DFT results

crystal	space group	theory	bulk modulus K [GPa]
Ba2Ru2Ge2C	C2/m	r2SCAN	60
Zr₄TaC₄	I4/m	r2SCAN	203
Ca₂Cr₂O₇	P1̄	r2SCAN+U	81
C₁₄H₁₉NO	Pc	r2SCAN+rVV10	13
Ba₂RhCu	R3m	r2SCAN+rVV10	22
Hf₂Pd₉Ga	P4/mmm	r2SCAN	186
SrCa4Ag5	P4/mmm	r2SCAN	38
Sr₃MoO₆	R3̄	r2SCAN	102
Al₂(SeO₃)₃	P6₃/m	r2SCAN	43
Sc₂Fe₃Ge	P6₃/mmc	r2SCAN	121
MgPtZn	Imma	r2SCAN	128
CoMnN2	I-42d	r2SCAN	170